At the r²SCAN level, CuMgY2 (P4/mmm, no. 123) shows a cell volume per atom of 24 Å³/atom.
According to r²SCAN, IrY3B7 (Cmcm, no. 63) has a cell volume per atom of 12 Å³/atom.
At the r2SCAN+rVV10 level, La4As2P (Cmcm) shows a cell volume per atom of 30 Å³/atom.
At the r²SCAN level, SnNi2Nb2 (Cmmm, no. 65) shows a cell volume per atom of 15 Å³/atom.
At the r2SCAN+rVV10 level, ScYLa2O (P4/mmm, no. 123) shows a cell volume per atom of 25 Å³/atom.
According to r²SCAN, Ba3SbO6 (R-3) has a cell volume per atom of 18 Å³/atom.
At the r2SCAN+rVV10 level, PuBr2Cl4 (C2/m, no. 12) shows a cell volume per atom of 31 Å³/atom.
At the r2SCAN+rVV10 level, PuScBa2S6 (P21/c, no. 14) shows a cell volume per atom of 26 Å³/atom.